First-principles data

AlSc2YN4 [I-4m2] was studied in PET-OMAD-S (machine-learned potential), where its volume equals 11.4 Å³/atom.
Fe3CoB4 [Imm2] (+1% uniaxial strain along [100], other dimensions held) was studied in SCAN, where its magnetic moment equals 0.61 μB/atom.